First-principles data

Q: What does DFT (r2SCAN) give for Pb2SnGeP4 (I-4)?
A: The atomic volume is 26 Å³/atom.

Task: estimate the OFR2 result for the Mg-Rh-Cu compound Mg4RhCu (I422) (strained +4.5% in shear between [110] and [001]).
Answer: average DOS within approximately ±0.2 eV of the Fermi level 0.254 states/eV per atom

Q: What does DFT (PBEsol) give for Ge3SeTe2 (C2/c)?
A: The lowest optical phonon frequency at Γ (imaginary shown as negative) is -89.15 1/cm.

Q: What does DFT (PBEsol) give for the Ba-Ga-Al compound Ba2Ga3Al (Cm)?
A: The atomic volume is 26 Å³/atom.